First-principles data

Calculations on NdHI2 (space group P6_3/mmc) with rVV10 yield a maximum local spin moment of 2.896 Bohr magnetons.
Calculations on stannite-type Cu2FeGeSe4 with DFT-HSE06 yield a maximum local spin moment of 3.505 Bohr magnetons.
With DFT-PBEsol, we obtain for Cs4IrO4 (space group C2/m) a maximum local spin moment of 1.256 Bohr magnetons.
Calculations on RbIrF6 (space group R-3m) with r2SCAN+rVV10 yield a maximum local spin moment of 1.067 Bohr magnetons.